DFT results

r²SCAN predicts that substitutional tungsten on the aluminum site in Al1 N1 (net spin 4 μB at charge -1 and 5 μB at charge -2) (remark: the carrier changes its orbital on the way; such barriers missed their lab check, and real ones can be far lower) has a classical activation energy for electron capture at charge -1, from the CC diagram of 0.16 eV and a Marcus-theory energy barrier to electron capture, initial charge -1 of 0.13 eV.
HISS gives P on O's site in beta-Ga2O3 (space group C2/m) (on the O site with 3 Ga neighbours at a mean 1.91 Å, net spin 0 μB at charge +1 and 1 μB at charge 0, in a metastable form at charge +1) (remark: a lower electronic state was found; one charge is never the lowest (negative U); one vibration describes it poorly; from an extrapolated curve; such barriers missed their lab check, and real ones can be far lower) a classical activation energy for electron capture at charge +1, from the CC diagram of 0.29 eV and a Marcus-theory energy barrier to electron capture, initial charge +1 of 0.10 eV.
r²SCAN gives substitutional titanium on the hafnium site paired with the nitrogen interstitial in monoclinic HfO2 (net spin 0 μB at charge -1 and 1 μB at charge -2, in a metastable form at charge -1) (remark: one charge is never the lowest (negative U); from an extrapolated curve; such barriers missed their lab check, and real ones can be far lower) a classical activation energy for electron capture at charge -1, from the CC diagram of 0.01 eV.
r²SCAN predicts that antisite silicon on the carbon sublattice paired with the fluorine interstitial in 4H-SiC (space group P63mc) (on the quasi-cubic site of C, net spin 0 μB at charge +3 and 1 μB at charge +2) (remark: one charge is never the lowest (negative U); the carrier changes its orbital on the way; such barriers missed their lab check, and real ones can be far lower) has a classical hole capture barrier at charge +2 from the configuration coordinate diagram of 0.20 eV.